DFT results

bare Au(111) substrate, ordered monolayer of the sulfonic acid C4H10O3S (R-SO3H → RSO3* + ½ H2, R = butyl), 3.43 molecules per square nanometre, with 1 in the computational cell | BEEF-vdW on rev-vdW-DF2 geometries (remark: this kind of calculation missed its lab check; such changes were mostly too negative; without the herringbone reconstruction) | Φ_coated − Φ_uncoated 0.98 eV
GaN, P-Ca pair (PN–CaGa), spin magnetic moments of 1 and 0 μB in charge states 0 and -1, respectively | DD-r2SCAN (remark: the pair isn't bound at some charges; such values missed their lab check) | emission bandwidth at 0 K for electron capture by a center of charge 0 0.38 eV | PL band width W(0 K) for hole capture by the -1 state 0.35 eV
Si(111) with one H on each top Si atom, etch step Br2(g) → Br (on a further H) + Br (on a further Si), with the surface's Si-Si and Si-H parted, which frees HBr, with the surface's Si-H formed (the first reaction of Br2 near the Si-Si back bond of (*Si)2SiBr2; once the site has reacted with 1 HBr), simulation cell with a 1.15 nm² cross-section parallel to the surface | r2SCAN+rVV10 (remark: this method missed its lab check on barriers; another bond may react more easily) | activation energy E_a, referenced to the adsorbed state 0.78 eV | energy of the transition state relative to the isolated reactants 0.37 eV | barrier height for the reverse reaction 0.45 eV | overall barrier height, max(E_j − E_i) for state j after state i 0.78 eV
adsorbate-free Rh(111), surface Rh atom (bonded to 9 Rh, and to Si of the adsorbate; 0.1 Å above the adsorbate-free surface's top heavy atom) beside the adsorbed product of the step SiMe3(NMe2) → SiMe3* + NMe2*, adsorbed at an areal density of 1.01/nm² | RPBE ΔSCF on r2SCAN+rVV10 geometries (remark: its lab check passed, but had no case like this; the product may have lower forms) | Rh 3d5/2 binding energy (referenced to the Fermi level, calibrated to one measured line) 306.99 eV | Rh 3d5/2 CLS relative to the substrate component -0.23 eV
conversion of adsorbed CH3OH to adsorbed CH2OH plus adsorbed hydrogen on Ru(0001) covered beforehand by 1.3 COD per nm², 1.59 nm² cell, cod: 1,5-cyclooctadiene | rev-vdW-DF2 (remark: this method missed its lab check on clean surfaces' barriers) | barrier height from the adsorbed reactant to the transition state 0.75 eV | transition-state energy relative to the separately adsorbed products 1.04 eV
non-crystalline Ga-Zn oxide of metal composition Ga:Zn = 1:2, Zn atom (bonded to 5 O; 3.38 Å from the defect) at an O vacancy (charge 0; the missing O was bonded to 1 Ga and 2 Zn; nearest metals Ga at 1.5 Å, Zn at 1.5 Å, Zn at 2.1 Å, Ga at 3.2 Å and Zn at 3.4 Å) | DFT (r2SCAN) (remark: such values missed their lab check; a learned potential made the glass) | ⁶⁷Zn quadrupole coupling C_Q (eQV_zz/h) -23.3 MHz | asymmetry parameter η of the electric field gradient tensor 0.78
4H-SiC (P63mc), Mg-Cl pair (MgSi–ClC), 4H polytype, charge 0, spin 1/2, on the hexagonal site of C and the quasi-cubic site of Si, about C1 symmetry, nucleus: Si with 3 C at 1.83 Å, 1 Cl at 2.47 Å and 3 Si at 2.61 to 2.64 Å, with the most spin | PBEsol on HSE06 geometries | local spin population from Voronoi analysis 0.265 electrons
monoclinic HfO2 (P21/c), Sn on Hf's site next to interstitial H, net spin 0 μB at charge -1 and 1 μB at charge -2, in a metastable form at charge -1 | DFT (r2SCAN) (remark: one charge is never the lowest (negative U); the pair isn't bound at some charges; from an extrapolated curve; such values missed their lab check) | E(q = -2, R_eq of q = -1) − E(q = -2, R_eq of q = -2) 0.95 eV | mean number of phonons emitted (Huang–Rhys factor) on relaxing in charge state -2 from the charge -1 geometry 22
transition-state structure for P diffusing into IrSi(011) (Si termination), axes b < a < c, 1.3 P atoms/nm², between its most stable site up to 2.15 Å deep and that 2.15 to 4.3 Å deep | rev-vdW-DF2 (remark: a whole plane shifted sideways, so it may depend on the slab's size; the saddle leads to a state with a displaced host atom) | greatest distance moved by a host atom 1.81 Å | elastic energy of the host crystal 4.46 eV
α-cristobalite SiO2 (101) with silanol number α_OH = 4.9 nm⁻² (single silanols), V atom (in Cl3HOV; bonded to O and 3 Cl, and to O of the surface) of the adsorbed product of the step O-H* + VOCl3 → O-VCl3(OH)*, adsorbed at an areal density of 0.61/nm² | r2SCAN on r2SCAN+rVV10 geometries (remark: the product may have lower forms) | ground-state q_Bader(V) 2.13 e
bare rutile SnO2(110), etch step *SnBr + HBr(g) → *SnBr-Br + H (on 1 O) (HBr splitting its H-Br bond; once the site has reacted with 1 HBr), 1.29 nm² cell | r2SCAN+rVV10 (remark: sensitive to the slab's thickness; the saddle covers only a later part of the step; charges from the smooth valence density) | partial charge (Bader) on the reacting tin at the transition state 2.47 e | partial charge (Bader) on the reacting oxygen at the transition state -1.24 e | partial charge (Bader) on the reacting bromine at the transition state -0.29 e | partial charge (Bader) on the reacting hydrogen at the transition state 0.32 e
initially bare W(110), then modified (added F: 4.7 per nm²), recoil ejection of WF2 from the surface, kick along the outward normal to the group WF2 as a whole with ligands that it shared with its neighbours, which has 10 W-W and 3 F-W bonds to the surface and whose W lies 1.52 Å below the highest atom, 0.85 nm² cell at 0 K | DFT (r2SCAN) (remark: this method missed its lab check on differences between elements' cohesive energies) | unrelaxed removal energy of neutral WF2 (all atoms fixed) 13.01 eV